We ran DFT-r2SCAN on the (10-2) facet of monoclinic GdTa3O9 (P21/m) and found that its surface formation energy is 0.89 J/m².
We ran r2SCAN+rVV10 on the (001) surface of Bi24RuTe23Se24 (Cm) (remark: perhaps lowered by a distortion) and found that its surface formation energy is 0.38 J/m².
When the (01-2) surface of C3H3O3N7 (P-1) is calculated with r2SCAN+rVV10, the surface formation energy is 0.19 J/m².
When the (110) facet of C12A7 electride (Ca6Al7O16) is calculated with DFT-r2SCAN, the surface formation energy is 1.24 J/m².
We ran DFT-r2SCAN on the (111) facet of monoclinic InB15As8P8 (C2) (remark: may be polar) and found that its surface formation energy is 1.60 J/m².
We ran r2SCAN+rVV10 on the (20-21) facet of hexagonal ZrTi2 (P6/mmm) and found that its surface formation energy is 2.16 J/m².
We ran r2SCAN+rVV10 on the (210) facet of B2 OsAl and found that its surface formation energy is 3.15 J/m².
When the (001) surface of Ba3Y2O6 (I4/mmm) is calculated with DFT-r2SCAN, the surface formation energy is 0.67 J/m².
We ran r2SCAN+rVV10 on the (001) facet of monoclinic Cu2ZnSiTe2Se2 (C2) (remark: perhaps lowered by a distortion) and found that its surface formation energy is 0.63 J/m².
When the (100) surface of As3TeSe6 (P21/m) is calculated with r2SCAN+rVV10 (remark: perhaps lowered by a distortion), the surface formation energy is 0.29 J/m².
We ran r2SCAN+rVV10 on the (210) facet of tetragonal Ta8Zn (I4/mmm) and found that its surface formation energy is 2.90 J/m².
We ran DFT-r2SCAN on the (100) facet of orthorhombic TiNb3Ni12 (Pmm2) (no spin) and found that its surface formation energy is 2.35 J/m².
When the (110) facet of cubic palladium monosilicide (P213) is calculated with DFT-r2SCAN, the surface formation energy is 0.53 J/m².
We ran r2SCAN+rVV10 on the (110) facet of cubic Th3Ni3Sb4 (I-43d) (no spin) and found that its surface formation energy is 1.62 J/m².
We ran DFT-r2SCAN on the (103) facet of tetragonal Ag16ScGa7B8Se32 (I-4) (remark: may be polar) and found that its surface formation energy is 0.51 J/m².
When the (11-20) facet of rhombohedral Sr4PdO6 (R-3c) is calculated with DFT-r2SCAN, the surface formation energy is 0.92 J/m².
When the (121) facet of tetragonal MgBeSn2P4 (I-4) is calculated with DFT-r2SCAN, the surface formation energy is 0.87 J/m².
We ran DFT-r2SCAN on the (001) surface of Hf2CuN (Cmcm) and found that its surface formation energy is 1.88 J/m².
When the (110) facet of L12 triiron aluminide is calculated with DFT-r2SCAN, the surface formation energy is 2.44 J/m².
When the (10-14) surface of TmPt3Ga2 (P63/mmc) is calculated with DFT-r2SCAN, the surface formation energy is 1.44 J/m².
When the (20-1) surface of Pd16B3 (C2/c) is calculated with DFT-r2SCAN, the surface formation energy is 1.71 J/m².
We ran DFT-r2SCAN on the (100) facet of chalcopyrite BeSnAs2 and found that its surface formation energy is 0.85 J/m².
When the (110) facet of tetragonal ordered CdTe0.5Se0.5 (P-4m2) is calculated with DFT-r2SCAN, the surface formation energy is 0.37 J/m².
When the (01-12) facet of rhombohedral Sc8MgTi9B36 (R-3m) is calculated with DFT-r2SCAN, the surface formation energy is 2.78 J/m².
We ran DFT-r2SCAN on the (10-17) facet of rhombohedral Sc2ZnO (R-3m) and found that its surface formation energy is 1.25 J/m².
When the (20-1) surface of TiV2O6 (Cm) is calculated with r2SCAN+U+rVV10, the surface formation energy is 1.00 J/m².
We ran DFT-r2SCAN on the (010) facet of orthorhombic K2Zn5As4 (Cmcm) (remark: perhaps lowered by a distortion) and found that its surface formation energy is 0.49 J/m².
We ran DFT-r2SCAN on the (100) facet of orthorhombic MgSbF5 (Pnma) and found that its surface formation energy is 0.24 J/m².
When the (11-20) facet of trigonal Ba5Co5O14 (P-3m1) is calculated with DFT-r2SCAN, the surface formation energy is 0.91 J/m².
When the (103) facet of tetragonal MgTiPt2 (P4/mmm) is calculated with DFT-r2SCAN, the surface formation energy is 1.70 J/m².
When the (101) facet of triclinic NiAl8Si7O28 (P1) is calculated with DFT-r2SCAN (remark: may be polar), the surface formation energy is 1.39 J/m².
When the (30-31) facet of hexagonal Mg3In (P63/mmc) is calculated with r2SCAN+rVV10 (remark: perhaps lowered by a distortion), the surface formation energy is 0.75 J/m².